First-principles data

C12H10CuN12 [P-1], under biaxial strain of +1.5% in the (001) plane; r²SCAN+D3(BJ) (remark: doubtful); hole mass (harmonic mean over directions) 2.813 m_e
Cd3Mg3S2Se4 [P3m1]; r2SCAN meta-GGA; hole mass (harmonic mean over directions) 0.522 m_e